* BiSbTe3 (P2/m), Ag_Sb center, ordered alloy: HSE06 nearest-neighbor Ag-Te distance (charge state -2) 2.76 Å, displacement of Ag from the lattice site in charge state -2 1.03 Å